Simulation summary

At the r2SCAN+rVV10 level, SiCl4 adsorbed on bare tetragonal SrTiO3(001) with SrO termination (undissociated, 0.83 molecules/nm²) (remark: the real surface's reconstruction is left out; a bond of the surface opens) shows a shortest Cl-Sr bond length between adsorbate and surface of 2.97 angstrom, a shortest Si-O bond length between adsorbate and surface of 1.60 angstrom and a largest adsorption-induced change in Si-Cl bond length of 0.192 angstrom.